Simulation summary

Pt₇Y in Fm-3m by MN12-SX (remark: doubtful) -> mean density of states in a window of roughly ±0.2 eV centred on E_F 0.691 states/eV per atom
Sc4Sb2PS in P4/mmm, on the lattice of Sc4Sb2PSe by PBEsol -> mean density of states in a window of roughly ±0.2 eV centred on E_F 0.288 states/eV per atom
MnZn4Cd2 in I4/mmm by PBEsol (remark: not the ground state) -> mean density of states in a window of roughly ±0.2 eV centred on E_F 0.317 states/eV per atom, spin polarization near the Fermi level 34.09 %, Hill-averaged shear modulus G_H 52.79 GPa, Hill-averaged Young's modulus 134.8 GPa, single-crystal elastic constant C11 184.0 GPa, single-crystal elastic constant C12 37.81 GPa
NiFe₂Si in P4/mmm by r2SCAN -> mean density of states in a window of roughly ±0.2 eV centred on E_F 0.529 states/eV per atom, average band velocity magnitude at E_F 3.830 10⁵ m/s, spin polarization near the Fermi level -9.80 %, single-crystal elastic constant C11 220.4 GPa, single-crystal elastic constant C12 231.2 GPa, single-crystal elastic constant C13 116.2 GPa
YFeC2 in Amm2 by HSE06 -> mean density of states in a window of roughly ±0.2 eV centred on E_F 0.194 states/eV per atom, spin polarization near the Fermi level -11.20 %, maximum local spin moment 2.075 μB
NiRuCo₆ in Pmm2 by PBEsol -> mean density of states in a window of roughly ±0.2 eV centred on E_F 1.098 states/eV per atom, spin polarization near the Fermi level -17.65 %, maximum local spin moment 1.628 μB
ZrNiCuSi2 in I-4m2 by LDA -> mean density of states in a window of roughly ±0.2 eV centred on E_F 0.269 states/eV per atom
Ag5Ni3 in Amm2 by r2SCAN -> mean density of states in a window of roughly ±0.2 eV centred on E_F 0.593 states/eV per atom, spin polarization near the Fermi level -44.54 %, maximum local spin moment 0.614 μB
Ge2Sn3C3 in Pm, -0.75% uniaxial strain along [100] by TASK -> mean density of states in a window of roughly ±0.2 eV centred on E_F 0.029 states/eV per atom
Ag₆La₂Ca in P6/mmm, uniaxial [11-20] strain of -1.6% by r2SCAN -> mean density of states in a window of roughly ±0.2 eV centred on E_F 0.703 states/eV per atom, energy relative to the unstrained structure 0.517 meV per atom, uniaxial normal stress (compression negative) -0.555 GPa
NbNiO₃ in R-3c by v2-sregTM -> mean density of states in a window of roughly ±0.2 eV centred on E_F 0.757 states/eV per atom, spin polarization near the Fermi level -97.47 %, maximum local spin moment 1.115 μB
AgPt₄Sr₂P₃ in P-4m2 by r2SCAN (remark: doubtful) -> mean density of states in a window of roughly ±0.2 eV centred on E_F 0.385 states/eV per atom